DFT-PBEsol gives cation-codoped polar orthorhombic Hf$_{0.5}$Zr$_{0.5}$O$_2$ containing Y (6.25% of cation sites) and W (3.12% of cation sites) (stress-free, one quasi-random Zr15Hf14Y2WO64 cell, single domain, axis 1 the long one and 3 along the polarization as counted from fluorite) (remark: not checked against measurements) an elastic constant C11 of 355 GPa, an elastic constant C22 of 373 GPa, an elastic constant C33 of 364 GPa, an elastic constant C23 of 125 GPa, an elastic constant C13 of 110 GPa and an elastic constant C12 of 140 GPa.

RPBE at r2SCAN's lattice predicts that a pair made of a strontium-for-zirconium substitution and a silicon-for-zirconium substitution ($\mathrm{Sr_{Zr}}$–$\mathrm{Si_{Zr}}$) in m-zirconia (charge -2, C1 symmetry) (remark: the structure may be metastable in r2SCAN) has a mean distance from Si to 4 O neighbours (for the defect's Si) of 1.656 Å.

DFT-PBEsol gives diffusive transport of tantalum in the bulk of iridium (remark: the same calculation in r2SCAN missed its lab check) an activation energy including any defect formation of 4.73 eV.

harmonic transition-state theory on r2SCAN+rVV10//rev-vdW-DF2 gives adsorbed CH$_3$CH(CH$_3$)NCHCH$_3$ → adsorbed CH$_3$CH(CH$_3$)NCCH$_3$ + adsorbed H on η2-CuAl(001) with Al/Cu termination, lattice axes labelled so that b < c < a (remark: the same calculation in rev-vdW-DF2 missed its lab check on barriers) a log10 of the forward rate constant in s⁻¹ (200 °C) of 10.2, a log10 of the forward rate constant in s⁻¹ (300 °C) of 10.8, a log10 of the forward rate constant in s⁻¹ (400 °C) of 11.2, a log10 of the backward rate constant in s⁻¹ (300 °C, per site at unit coverages) of 9.3 and a log10 of the reaction probability per collision from the gas (300 °C) of 0.0.

r2SCAN+rVV10 predicts that the band of the O-H stretch of OH bonded to two Ga (one mode per cell) at the reacting site after the step O-GaMe2* + H2O → O-GaMe(OH)* + CH4 (earlier: GaMe3 binds at O-H and loses Me as CH4) on a-InGaZnO$_4$ surface at a coverage of 6.9 OH/nm² (1.2 nm² cell) (remark: one small patch, and a learned potential made the glass; the product may have lower forms) has a mean length of the stretching bonds of 0.961 Å and a Cartesian force constant between the bond's two atoms (along the bond) of 49.9 eV/Å².

r2SCAN+rVV10 predicts that the reaction GeH3Cl(g) → GeH3* + Cl* (dissociative adsorption; GeH3 goes to the Si rest atom and Cl to the Si adatom) at an adatom and the nearest rest atom (bare Si and bare Si) on clean silicon (111) surface with a 2×2 array of adatoms (1.54 nm² cell) (remark: this method missed its lab check on barriers) has an activation barrier (from the adsorbed state) of 0.42 eV, a transition-state energy (relative to the separated reactants) of 0.09 eV, a reverse barrier of 2.60 eV and an overall barrier (largest rise from any state to a later one) of 0.42 eV.

r2SCAN+rVV10 gives SiH(NMe2)3 adsorbed on bare wurtzite ZnO(10-10) (coverage 0.75 per nm², intact) (remark: partly dissociated, with a bond stretched by over 18%; at best metastable, as a reacted form is lower in r2SCAN+rVV10) a deformation energy of the surface of 1.28 eV, a deformation energy of the adsorbate of 4.35 eV, an interaction energy of the deformed adsorbate and surface of -8.08 eV and a nonlocal dispersion term of the adsorption energy of -0.81 eV.

HSE06+D3(BJ)//r2SCAN+rVV10 predicts that one rhenium atom adsorbed on a 1T-phase SnS$_2$ monolayer (remark: the same calculation in r2SCAN+rVV10 missed its lab check on metal adatoms; the adatom is metastable, as it's lower once it enters or rearranges the surface) has an adsorption energy from the free atom (negative if bound) of -4.210 eV.